{"compound": "Ni₄Si₃", "space_group": "Pmc2₁", "method": "DFT (r2SCAN)", "formation energy [eV/atom]": -0.48}
{"compound": "Cr₈Cu₂S₁₆TiZn", "space_group": "P4̄m2", "method": "DFT (r2SCAN)", "density [g/cm³]": 3.92, "energy above competing phases [meV/atom]": 8, "cohesive energy [eV/atom]": 4.21}
{"compound": "Fe5Rh8Si3", "space_group": "Pm-3m", "method": "DFT (r2SCAN)", "density [g/cm³]": 9.46, "energy above competing phases [meV/atom]": 61, "cohesive energy [eV/atom]": 5.51, "states at Fermi level [per eV per atom]": 0.88}
{"compound": "Al₄CrMo", "space_group": "Pmmm", "method": "DFT (r2SCAN)", "volume [Å³/atom]": 15.0}
{"compound": "RhAs4", "space_group": "Ia-3d", "method": "r²SCAN+rVV10", "density [g/cm³]": 6.55, "energy above competing phases [meV/atom]": 329, "cohesive energy [eV/atom]": 3.68, "states at Fermi level [per eV per atom]": 0.32}
{"compound": "Cu₄Ru₂Si", "space_group": "Ama2", "method": "DFT (r2SCAN)", "calculated band gap [eV]": 0.00}
{"compound": "Ag₂GaIO₆", "space_group": "R3", "method": "r²SCAN+rVV10", "density [g/cm³]": 6.59, "energy above competing phases [meV/atom]": 19, "cohesive energy [eV/atom]": 3.55}
{"compound": "BeHMnO₅Si", "space_group": "P2₁/c", "method": "DFT (r2SCAN)", "formation energy [eV/atom]": -2.41}
{"compound": "CsZr3F13", "space_group": "R-3m", "method": "r²SCAN+rVV10", "formation energy [eV/atom]": -3.96}
{"compound": "Co₄Ni₇Zn", "space_group": "P4/mmm", "method": "DFT (r2SCAN)", "shear modulus [GPa]": 77, "Young's modulus [GPa]": 206}
{"compound": "Be₄N₂O₃Si", "space_group": "Cmc2₁", "method": "DFT (r2SCAN)", "bulk modulus [GPa]": 222}
{"compound": "HfMnSi (013) surface", "space_group": "Pnma", "method": "DFT (r2SCAN)", "work function [eV]": 4.09}
{"compound": "BaIn₂O₆Ru", "space_group": "R3", "method": "DFT (r2SCAN)", "volume [Å³/atom]": 13.2}
{"compound": "CrSbSe₃", "space_group": "Pnma", "method": "r²SCAN+rVV10 fit to orders", "magnon bandwidth by the fit to orders [meV]": 75, "Curie-Weiss temperature by the fit to orders [K]": 283, "mean-field Curie temperature by the fit to orders [K]": 283}
{"compound": "OZr₃ (112̄0) surface", "space_group": "P6₃22", "method": "DFT (r2SCAN)", "work function [eV]": 3.56}
{"compound": "Cs₆Ge₆MgSi₂", "space_group": "Fmm2", "system": "temperature: 300, carriers: electrons, doping: 19", "method": "r²SCAN's bands with HSE06's correction to the gap (without spin-orbit coupling)", "calculated band gap of the bands used [eV]": 1.87}